| crystal | symmetry | functional | remark | highest optical phonon frequency at Γ [cm^-1] |
|---|---|---|---|---|
| BaMoFeP2 | I-4m2, no. 119 | DFT-PBEsol | without LO-TO splitting | 403 |
| FeIr8 | I4/mmm, no. 139 | MACE-MPA-0 (machine-learned potential) | without LO-TO splitting | 198 |
| Ag5Cu4 | I4/mmm | MACE-MPA-0 (machine-learned potential) | without LO-TO splitting | 211 |
| Sn3GeS4Se4 | Pm | PET-OMat-S+D3(BJ) (machine-learned potential) | without LO-TO splitting | 320 |
| Rb2Hg2SnI4 | I4/mmm, no. 139 | DFT-PBEsol | without LO-TO splitting | 119 |
| In5N3As2 | R-3m, no. 166 | PET-OMat-S (machine-learned potential) | without LO-TO splitting | 397 |
| Fe2Ni3Cu | P4/mmm, no. 123 | DFT-PBEsol | without LO-TO splitting | 298 |
| Ra2LaOsO6 | Fm-3m, no. 225 | DFT-PBEsol | not the ground state; without LO-TO splitting | 746 |
| Pd2Si | P4/nmm, no. 129 | DFT-PBEsol | without LO-TO splitting | 449 |
| Ba2AuO2Br | R-3m, no. 166 | SevenNet-l3i5 (machine-learned potential) | without LO-TO splitting | 529 |
| Fe4Pd4Ni | I4/mmm | EAM (force field) | without LO-TO splitting | 237 |
| RuSbP | Pmn21, no. 31 | DFT-PBEsol | without LO-TO splitting | 433 |
| FePt2Ga | I4/mmm, no. 139 | MACE-MPA-0 (machine-learned potential) | without LO-TO splitting | 177 |
| Au2GaSn2 | Cmc21, no. 36 | DFT-PBEsol | without LO-TO splitting | 201 |
| Mn2Fe | C2/c | MEAM (force field) | without LO-TO splitting | 236 |
| Rh8Cu | I4/mmm, no. 139 | SevenNet-l3i5 (machine-learned potential) | without LO-TO splitting | 200 |
| TiV2Ru | F-43m, no. 216 | PET-OMAD-S (machine-learned potential) | without LO-TO splitting | 279 |
| TiRuIrAl | F-43m | MACE-MPA-0 (machine-learned potential) | without LO-TO splitting | 310 |
| HgZn4STe4 | R3m | DFT-PBEsol | without LO-TO splitting | 301 |
| Mg8Ga | I4/mmm | DFT-PBEsol | without LO-TO splitting | 248 |
| MgSc4Ag | P4/mmm, no. 123 | PET-OMat-S (machine-learned potential) | without LO-TO splitting | 234 |
| CsRbTlBi | Imm2 | DFT-PBEsol | without LO-TO splitting | 93 |
| BaY4In5 | P4/mmm, no. 123 | DFT-PBEsol | without LO-TO splitting | 155 |
| Pb2HgF6 | Immm, no. 71 | DFT-PBEsol | without LO-TO splitting | 334 |
| YCoGa | P-62m, no. 189 | SevenNet-0 (machine-learned potential) | without LO-TO splitting | 196 |
| Ta2Nb5Co6 | R-3m, no. 166 | DFT-PBEsol | without LO-TO splitting | 316 |
| MgHf4InN2 | P-6m2, no. 187 | DFT-PBEsol | without LO-TO splitting | 543 |
| Sc5Bi4Se | I4/mmm, no. 139 | MACE-MPA-0 (machine-learned potential) | without LO-TO splitting | 198 |
| MnFe2Ni | P4mm, no. 99 | MEAM (force field) | without LO-TO splitting | 253 |
| Ti4TaRu3Cu2 | R3m, no. 160 | DFT-PBEsol | without LO-TO splitting | 264 |
| CrPt5 | Cmmm, no. 65 | DFT-PBEsol | without LO-TO splitting | 219 |
| BaMg2AuZn | I4mm, no. 107 | DFT-PBEsol | without LO-TO splitting | 237 |